{"compound": "amorphous InGaZnO4 (a-InGaZnO4)", "system": "O atom (of those within 4 Å) whose 1s level changes most at interstitial H (charge -1)", "method": "r2SCAN ΔSCF", "remark": "not checked against measurements; a learned potential made the glass; without the cell's charged background, about 0.2 eV higher per unit of positive charge; some sites aren't minima in HSE06; some sites include a lasting rearrangement of the glass; most sites probably have a lower form", "core-level O 1s binding-energy shift (relative to its element's mean in the defect-free film, mean over the 5 sites where it's bonded to 2 In, 1 Ga and 1 Zn) [eV]": -0.36, "core-level O 1s binding-energy shift (relative to its element's mean in the defect-free film, mean over the 3 sites where it's bonded to 3 In) [eV]": -0.89, "core-level O 1s binding-energy shift (relative to its element's mean in the defect-free film, mean over the 3 sites where it's bonded to 1 In and 2 Ga) [eV]": 0.43, "core-level O 1s binding-energy shift (relative to its element's mean in the defect-free film, mean over the 4 sites where it's bonded to 1 In, 1 Ga and 1 Zn) [eV]": -0.40, "core-level O 1s binding-energy shift (relative to its element's mean in the defect-free film, mean over the 16 sites where it's bonded to 1 In, 1 Ga and 2 Zn) [eV]": -0.04}